compound, space group, system, functional, remark, result
(110) cubic Ba2LiO6Ru surface, Fm-3m, 5.6 Å film, HISS, -, theoretical band gap 1.72 eV
MgYAu4Zn2, -, "(11-20) film, about 9 Å thick", MS-B86bl, -, density of states within about 0.2 eV of the Fermi level 0.447 states/eV per atom
Ag5La4Sr, -, "film, in (110) orientation,, about 8 Å thick", GGA-PBEsol, -, density of states within about 0.2 eV of the Fermi level 1.133 states/eV per atom
orthorhombic CuPZr2, Amm2, -, r²SCAN, -, lattice constant a 3.667 Å; lattice constant b 3.726 Å; lattice constant c 10.01 Å
ScZn2SbO6, R3, "Bi substituting for Sb, 1 in 4", M06, -, theoretical widest gap near the Fermi level 4.415 eV; theoretical gap between filled and empty levels 4.415 eV
BaCeN2, P63/mmc, "(11-20) surface, 9.1 Å film", HSE, -, theoretical smallest direct gap 0.984 eV
La2Cu3Ga6, P-62m, "(10-10) surface, 19.7 Å film", HSE, doubtful: it includes the strain energy of another functional's geometry, surface energy 1.15 J/m²
(110) tetragonal CoRh4 surface, I4/m, 8.3 Å film, EV93, -, density of states within about 0.2 eV of the Fermi level 1.811 states/eV per atom; spin polarisation near the Fermi level -10.59 %; largest spin moment on one atom 2.016 μB
(001) monoclinic copper diphosphide surface, P21/c, 13.7 Å film, PBEsol+D3(BJ), doubtful: the gap is so narrow that the bands may be crossed or inverted, theoretical smallest direct gap 0.182 eV
tetragonal spinel nickel(II) chromite, -, "In_Ni, 1 in 4", GGA-PBEsol, "doubtful: the cells may be in different spin or electronic states, so their differences needn't come from the stated change", density of states within about 0.4 eV of the Fermi level 0.530 states/eV per atom; spin polarisation near the Fermi level 8.92 %; net spin moment of the cell 23.77 μB; largest spin moment on one atom 2.482 μB
(100) tetragonal As2LaNi surface, P4/nmm, 9.9 Å film, HSE, -, work function 3.83 eV
Au3In5Sb, Imm2, "(100) surface, 9.3 Å film", GAM, -, density of states within about 0.2 eV of the Fermi level 0.420 states/eV per atom
tetragonal Ga2SSi, I-42d, -, GGA-PBEsol, -, shear modulus (Hill average) 37.01 GPa; Young's modulus (Hill average) 93.72 GPa; elastic constant C11 98.48 GPa; elastic constant C12 54.00 GPa; elastic constant C13 48.29 GPa
(010) orthorhombic CrIr5 surface, Cmmm, 11.4 Å film, HSE, -, net magnetic moment 0.22 μB per atom
hexagonal CN2Nb2Ta, P-6m2, "Zr_Nb (next to 3 C and 3 N), 1 in 16", r2SCAN+SOC, -, density of states within about 0.4 eV of the Fermi level 0.328 states/eV per atom
1T-platinum(IV) sulfide, P-3m1, "Sb_S, 1 in 18", rVV10, -, theoretical gap between filled and empty levels 0.000 eV
Ta2Se3, P21/m, -, GGA-PBEsol, -, density of states within about 0.4 eV of the Fermi level 0.379 states/eV per atom
Heusler Co2GaMn, Fm-3m, "Pt_Co, 1 in 16", GGA-PBEsol, -, density of states within about 0.4 eV of the Fermi level 0.635 states/eV per atom; spin polarisation near the Fermi level 58.63 %; net spin moment of the cell 33.53 μB; largest spin moment on one atom 2.727 μB
tetragonal GeSc2Se4, I41/amd, -, HSE, -, theoretical widest gap near the Fermi level 1.343 eV; theoretical gap between filled and empty levels 1.343 eV
Ir8V, -, "film, in (110) orientation,, about 11 Å thick ({100} on the underlying cubic axes), with Rh for the outermost Ir", HSE, -, density of states within about 0.2 eV of the Fermi level 0.834 states/eV per atom
PtPbAsO6, P312, "neutral O interstitial, 27-atom cell", r²SCAN, -, largest shift of a host atom 0.396 Å
MnFe11Ir4, Pm-3m, -, r²SCAN, -, formation energy -0.14 eV per atom
cubic ordered Sn0.5Si0.5O2, F-43m, -, LAK, doubtful: it includes the strain energy of another functional's geometry, energy of mixing from SiO2 and SnO2 in the Fd-3m structure 17.55 meV/atom
monoclinic InNa2S4Tl, P2/m, "Hg_Tl, 1 in 4", r2SCAN+D3(BJ), -, theoretical widest gap near the Fermi level 0.678 eV; theoretical gap between filled and empty levels 0.071 eV